Calculated properties

1. O(2×1)/W(110) with threefold-hollow adsorption at θ_O = 0.5, surface W atom (bonded to H, O and 10 W, and to O of the adsorbate; 1.1 Å below the adsorbate-free surface's top heavy atom) beside the adsorbed product of the step H2O → OH* + H* (H2O dissociates at a bond to H), 0.88 nm⁻² coverage: r2SCAN+rVV10 (remark: the product may have lower forms) bond length W-H 1.84 Å, bond length W-O 2.10 Å, shortest bond length W-W 2.66 Å, longest bond length W-W 3.25 Å, bond length W-O (to the adsorbate) 2.26 Å
2. clean Ge(001)-(2×1) apart from the reaction site, reaction GeCl3* → GeCl2* + Cl* (decomposition of an adsorbed fragment; the group's Cl moves to a surface Ge atom that is two bonds from its site, and its Ge atom bonds to a surface Ge atom that is two bonds from its site) at the two atoms of one dimer (Ge-GeCl3 and Ge-Cl), surface cell area 2.56 nm²: transition-state theory on HSE06-D3(BJ)//r2SCAN+rVV10 (remark: r2SCAN+rVV10 missed its lab check on barriers; a higher saddle may lie on the way; a state with two lone dangling bonds may have a lower, spin-polarized form; other bonds change too) log10 of the rate constant of crossing the barrier in s⁻¹ (300 °C) 4.2, log10 of the rate constant of crossing the barrier in s⁻¹ (400 °C) 5.6, log10 of the rate constant of crossing the barrier in s⁻¹ (500 °C) 6.6